optB88-vdW run on ScYAl2N4 in P2/m finished: calculated smallest direct gap = 0.704 eV
HSE06 run on Sr2AgCuAs2 in P-6m2 finished: volume = 23.9 Å³/atom
SevenNet-0 (machine-learned potential) run on Zr2Pt2GePb in R3m finished: formation energy = -0.81 eV/atom
r2SCAN+D3(BJ) run on PbBrI in R-3m, -2% (0001) biaxial strain finished: energy relative to the unstrained cell = 2.866 meV/atom, mean in-plane stress, positive in tension = -0.599 GPa